Calculated properties

formula	space group	system	measured	method	remark	surface energy per unit area [J/m^2]
orthorhombic FeB₄	-	(0 1 0) slab, film 10.5 angstroms in thickness	-	r2SCAN	doubtful: it includes the strain energy of another functional's geometry	3.70
HfTaC₂	No. 166	(11-20) slab, film 8.0 angstroms in thickness	-	r2SCAN	-	3.64
TiCrC₂	No. 166	(11-20) slab, film 5.9 angstroms in thickness	-	PBEsol	doubtful	3.10
Sr₂Si	No. 62	(0 1 0) slab, film 10.2 angstroms in thickness	-	SevenNet-l3i5 (machine-learned potential)	-	0.39
InGa₄P₅	No. 160	(11-20) slab, film 7.8 angstroms in thickness	-	MACE-MPA-0 (machine-learned potential)	-	0.63
Cu	Fm-3m	(110) surface, 6.3 Å film	Cu (Fm-3m): mean surface energy = 1.65 J/m² (solid-vapour)	PET-MAD-S 1.6 (machine-learned potential)	-	1.87
KMgNiO₆I	No. 149	(11-20) slab, film 5.2 angstroms in thickness	-	PET-OMat-S (machine-learned potential)	-	0.98
Cd₄S₃Se	No. 8	(0 1 0) slab, film 10.6 angstroms in thickness	-	PBE+D3	-	0.53
Pt	No. 225	(1 1 1) slab, film 6.9 angstroms in thickness	Pt (Fm-3m): mean surface energy = 2.28 J/m² (polycrystal)	PBE	-	1.54
MgSiN₂	No. 166	(10-10) slab, film 4.1 angstroms in thickness	-	PBEsol	-	2.81
α-Al	-	(0 0 1) slab, film 8.0 angstroms in thickness	Al (Fm-3m): mean surface energy = 0.98 J/m²	PBE	-	0.99
NbRu2Al	Fm-3m	(110) surface, 6.5 Å film	-	PBEsol	-	2.79